When bismuth orthophosphate (Pnma) is calculated with DFT-r2SCAN, the mass density is 6.45 g/cm^3, the decomposition energy ΔE_d (compound minus competing phases) is 27 meV per atom and the energy of cohesion is 4.90 eV/atom. Experiment gives BiPO4 (P21/m) a density of 6.323 g/cm³.

We ran DFT-r2SCAN on ScV2Ge (I41/amd) and found that its average volume per atom is 16.3 Å3/atom.

We ran DFT-r2SCAN on NaMn3AlO8 (R-3m) and found that its B_0 is 135 GPa, its rigidity modulus is 93 GPa and its elastic modulus (E) is 227 GPa.

When V2Bi (I4/mmm) is calculated with r2SCAN+rVV10 (remark: the magnetic order is undecided), the net magnetic moment μ is 0.00 μB/atom.

When Pt2Y2Te5 (P-1) is calculated with r2SCAN+rVV10, the net magnetic moment μ is 0.00 μB/atom.

When ReInFeO6 (P-42_1m) is calculated with DFT-HSE06, the calculated electronic band gap is 1.65 eV.

When PtCu2Y2SrBa2O10 (C2/m) is calculated with spin-polarised G0W0@HSE06, the E(lowest unoccupied d) − E_CBM (G₀W₀/HSE06) is 0.00 eV.

When RuCrLaSrO6 (P2_1) is calculated with DFT-r2SCAN, the mass density is 6.64 g/cm^3, the decomposition energy ΔE_d (compound minus competing phases) is 7 meV per atom and the energy of cohesion is 5.87 eV/atom.

When WTaNaN4 (Pnma) is calculated with DFT-r2SCAN, the average volume per atom is 12.9 Å3/atom.

When SnZr2O6 (P4_2/mnm) is calculated with r2SCAN+rVV10, the calculated minimum direct band gap is 3.27 eV.

We ran r2SCAN+U on ReTi2O6 (P2_1/c) and found that its average volume per atom is 10.7 Å3/atom.

We ran DFT-r2SCAN on the (001) face of Al2Ir3Mn2 (I4/mmm) and found that its E_vac − E_F is 2.94 eV.